* PtRh2 [Pnma, no. 62], (100) surface, 10.8 Å slab: HSE12s calculated electronic band gap 0.00 eV
* SnTeS4 [Pmn21], Ga substituting for Te, 1 in 4: HSE06+D3(BJ) (remark: doubtful: it includes the strain energy of another functional's geometry) ΔE_sub -1.68 eV
* InGa3PAs3 [P1]: DFT-HSE06 E_f -0.42 eV per atom
* TiZrTe3 [P21/m, no. 11], (010) surface, 3.8 Å slab: DFT-HSE06 E_vac − E_VBM 5.05 eV